Calculated properties

A (011̄2) slab of iron zinc carbide (Fe₃ZnC) (space group R3̄m, #166) was studied in r2SCAN, where its electron work function equals 4.35 eV.